Computed values

DD-PBE0 on HSE06 geometries predicts that the (V_O + Si_Hf) complex in o-hafnium dioxide (space group Pca2₁, no. 29) (charge -3, spin 1/2, on the O site with 3 Hf at a mean 2.10 Å, about C1 symmetry, nucleus: Hf with 7 O at 2.06 to 2.26 Å, 5.48 Å from the atom with the most spin) (remark: the electron may be partly the host's own) has a local spin population from Voronoi analysis of 0.007 electrons.